PBE gives a 2D sheet of CdZnP₂S₆ (-1% equibiaxial in-plane strain) a mean distance to the nearest neighbour of 2.168 Å, a height between the outermost atoms of 3.341 Å, a shortest distance from S to its first shell of neighbours of 2.047 Å and a longest distance from S to its first shell of neighbours of 2.047 Å.

PBEsol predicts that Ca2Cd6SiGe (space group P4mm) (-2.4% uniaxial strain along [001], other dimensions held) has a mean distance to the nearest neighbour of 2.735 Å, a shortest distance from Ge to its first shell of neighbours of 2.539 Å and a longest distance from Ge to its first shell of neighbours of 2.730 Å.